Calculated properties

r2SCAN+rVV10 predicts that a top Sc atom (originally bonded to 5 O) carrying 3 Me2amd (the surface has 3 H on its O atoms; Me2amd = N,N'-dimethylacetamidinate) on bare bixbyite-type Sc2O3(111) (cell area 1.67 nm²) (remark: a state may be metastable) has a Bader charge of the Sc atom of 2.09 e, a total Bader charge of the ligands of -2.17 e, a Δz(Sc), outward positive of 1.80 angstrom, a minimum Sc-surface bond length of 1.98 angstrom and a remaining back-bond count of the Sc atom to the surface of 2.

r2SCAN+rVV10 gives Sc on Zn's site in MgZnSe2 [P-4m2] (an ordered alloy) a Bader charge of the Sc atom in charge state +1 of 1.80 e.

r2SCAN predicts that a scandium substitutional on titanium in rhombohedral BaTiO3 [R3m, rhombohedral] has a Bader charge of the Sc atom in charge state +1 of 2.08 e and a Bader charge of the Sc atom in charge state -1 of 2.08 e.

r2SCAN+rVV10 gives a scandium substitutional on bismuth in Bi1 Sb1 Te3 [P2/m, monoclinic] (chemically ordered alloy) a Bader charge of the Sc atom in charge state 0 of 1.68 e.